First-principles data

[r2SCAN meta-GGA] BiLi₂AsO₆ [P4/m, no. 83] (remark: doubtful): density of states within about 0.2 eV of the Fermi energy = 0.044 states/eV per atom